Simulation summary

Within rev-vdW-DF2, O2 adsorbed on Ru(0001) precovered with 2.9 PF3 per nm² (1.02 nm² cell) (remark: this method missed its lab check on clean surfaces; an adsorbed state may be short-lived) is found to have an adsorption energy (negative if bound) of -2.24 eV.
Within r2SCAN+rVV10, NH2 on fluorinated bixbyite Y2O3(111) (9.3 F/nm²) (molecular adsorption, coverage 0.52 nm⁻²) (remark: one of several forms of this termination) is found to have a deformation energy of the surface of 0.08 eV, a deformation energy of the adsorbate of 0.02 eV, an interaction energy of the deformed adsorbate and surface of -0.93 eV, a nonlocal dispersion term of the adsorption energy of -0.10 eV, a zero-point energy change on adsorption of 0.09 eV and a highest harmonic wavenumber of the adsorbate of 3525 cm-1.